DFT results

amorphous HfO2 with 6.7 OH per nm², surface Hf atom (bonded to 6 O, and to Br of the adsorbate; 3.1 Å below the adsorbate-free surface's top heavy atom) beside intact adsorbed SiBr4, coverage 0.84 per nm² by r²SCAN+rVV10 (remark: one small patch, and a learned potential made the glass; at best metastable, as a reacted form is lower) => shortest bond length Hf-O 2.05 Å, longest bond length Hf-O 2.20 Å, bond length Hf-Br (to the adsorbate) 2.87 Å